Calculated properties

According to hybrid DFT (HSE06), Sn substituting for Zn in wurtzite ZnO in P6<sub>3</sub>mc (charge +1, spin 1/2, about C3v symmetry, nucleus: Zn with 4 O at 1.94 to 2.05 Å, 3.29 Å from the atom with the most spin, mean of 3 alike) (remark: probably depends on the cell's size; the isotropic part lacks core polarization) has a ⁶⁷Zn principal hyperfine coupling constant (smallest in magnitude) of 15.7 MHz, an intermediate-magnitude principal value of the ⁶⁷Zn hyperfine tensor of 15.8 MHz and a ⁶⁷Zn HFC tensor eigenvalue of greatest magnitude of 16.6 MHz.